Simulation summary

| compound | case | functional | remark | result |
|---|---|---|---|---|
| Si(001)-(2×1):H with rebonded SB steps | reaction SiCl2(g) + H* → SiHCl2* (insertion in a surface bond) at a surface Si atom that is rebonded to a step, 4.73 nm² cell | rev-vdW-DF2//r²SCAN+rVV10 | not checked against measurements | activation barrier (from the adsorbed state) 0.71 eV; transition-state energy (relative to the separated reactants) 0.06 eV; reverse barrier 1.85 eV; overall barrier (largest rise from any state to a later one) 0.71 eV |
| α-cristobalite SiO2(101) with 4.9 single Si-OH groups per nm² | etch step (*O)2SiF2 + H2O(g) → (*O)SiF2(OH) + *OH (H2O breaking the Si-O back bond; once the site has reacted with 1 HF), 1.63 nm² cell | rev-vdW-DF2//r²SCAN+rVV10 | r2SCAN+rVV10 missed its lab check on barriers; a higher saddle may lie on the way | activation barrier (from the adsorbed state) 1.32 eV; transition-state energy (relative to the separated reactants) 0.65 eV; reverse barrier 0.79 eV |